Compound & System & Functional & Remark & Result \\
\hline
adsorbate-free Ru(0001) surface & ordered monolayer of the alcohol C8H18O (R-OH → RO* + ½ H2, R = octyl), 4.54 molecules per nm², 2 per cell & rev-vdW-DF2 & not checked against measurements & SAM formation energy per molecule vs the unfunctionalized surface and gas-phase precursor (negative if exothermic) -1.35 eV; areal reaction energy ΔE/A (uncoated surface and gas as reference, ΔE < 0 favorable) -6.1 eV/nm²; work function of the unfunctionalized surface 5.34 eV \\
adsorbate-free Au(111) surface & ordered monolayer of the thiol C11H25NS (R-SH → RS* + ½ H2, R = 11-aminoundecyl), 5.49 molecules per nm², 2 per cell & optB88-vdW on rev-vdW-DF2 geometries & not checked against measurements; without the metal adatoms that real thiolates bind; without the herringbone reconstruction & SAM formation energy per molecule vs the unfunctionalized surface and gas-phase precursor (negative if exothermic) -1.79 eV \\
pristine ($\bar{1}$11) facet of monoclinic-phase HfO$_{2}$ & ordered monolayer of the thiol C11H25NS (R-SH → RS* + H*, R = 11-aminoundecyl, H* on a surface anion), 4.58 molecules per nm², 2 per cell & optB88-vdW on rev-vdW-DF2 geometries & not checked against measurements; protons moved, so the layer isn't quite the equation's product & SAM formation energy per molecule vs the unfunctionalized surface and gas-phase precursor (negative if exothermic) -2.58 eV \\
bare anatase TiO2(101) & ordered monolayer of the thiol C12H10S (R-SH → RS* + H*, R = biphenyl-4-yl, H* on a surface anion), 3.45 molecules per nm², 2 per cell & BEEF-vdW on rev-vdW-DF2 geometries & not checked against measurements; protons moved, so the layer isn't quite the equation's product & SAM formation energy per molecule vs the unfunctionalized surface and gas-phase precursor (negative if exothermic) -0.81 eV \\